Computed values

Within r2SCAN on HSE06 geometries, the point defect O$_{i}$ in monoclinic zirconium dioxide (charge -1, spin 1/2, about C1 symmetry, nucleus: Zr with 8 O at 2.06 to 2.37 Å, 2.36 Å from the atom with the most spin) (remark: this charge is never the stable one; the isotropic part is numerically unsure by about 3 MHz; the isotropic part lacks core polarization; in a test radical the isotropic part was over 25% off the all-electron value) is found to have an isotropic ⁹¹Zr hyperfine coupling a of 4.34 MHz.